Computed values

When AgAuIn8 (C222) is calculated with MS2, the calculated band gap is 0.00 eV.

When Hf6PdSn (P3) (on the lattice of Ti6PdSn) is calculated with HSEsol, the calculated band gap is 0.00 eV.

When TaV4Mo (Cmmm) is calculated with HSE06, the calculated band gap is 0.00 eV.

When CI3F (Pnma) (at 1.5 GPa) is calculated with HSE06+D3(BJ), the calculated band gap is 2.68 eV.

When Mg2HgO3 (P2/m) (on the lattice of Mg2CdO3) is calculated with HSE06, the calculated band gap is 1.03 eV.

We ran r2SCANh on Cs2NaScCl6 (P4/mmm) (P4/mmm order with 67% unlike pairs) and found that its calculated band gap is 4.50 eV.

We ran rMS-RPBEl on GaIn4AsSb4 (R3m) and found that its calculated band gap is 0.00 eV.

When NaAgIn2Se4 (Fmm2) is calculated with HSE06, the calculated band gap is 1.37 eV.

When Cs2MnF4 (I4/mmm) is calculated with HSE06, the calculated band gap is 4.51 eV.

When Cd3PbSeTe3 (P3m1) is calculated with evGW0@r2SCAN, the calculated band gap is 1.53 eV.

We ran HSE06+D3 on GaSF (P3m1) (at 0.5 GPa) and found that its calculated band gap is 4.61 eV.

When C7H8S (P2_1) (at 4 GPa) is calculated with HSE06+D3, the calculated band gap is 4.50 eV.

We ran N12 on ScPo (P63/mmc) and found that its calculated band gap is 0.00 eV.

We ran HSE06@PBE on CaMgMo2N6 (P1) and found that its calculated band gap is 1.12 eV.

When Sr2Pb3O8 (C2/m) (on the lattice of Sr2Sn3O8) is calculated with HSE06, the calculated band gap is 2.94 eV.

We ran CAM-B3LYP on In2AlPAs2 (Pm) and found that its calculated band gap is 3.66 eV.

We ran HSE06 on CsBr (Pm-3m) (on the lattice of TlBr) and found that its calculated band gap is 5.74 eV. Measurements on unstrained CsBr (CsCl type, Pm-3m) find a band gap of 7.3 eV (mostly low-temperature values).

When Hf4GaSe8 (F-43m) is calculated with HSE06, the calculated band gap is 0.00 eV.

When Y2Cu2Se (P-6m2) is calculated with HSE06, the calculated band gap is 0.00 eV.

When MnFeCo2Ni (Fmm2) (+2.4% biaxial strain in the (001) plane) is calculated with PBEsol, the calculated band gap is 0.00 eV.

We ran WC on In3AsS3 (P2_1/m) and found that its calculated band gap is 0.00 eV.

When Sc2In3AlN6 (P3m1) (+1.2% biaxial strain in the (0001) plane) is calculated with r²SCAN, the calculated band gap is 1.52 eV.

We ran r²SCAN on Li3GaH6 (C2/m) and found that its calculated band gap is 1.54 eV.

When Pb2Bi2Te5 (P-3m1) is calculated with r2SCAN+rVV10, the calculated band gap is 0.00 eV.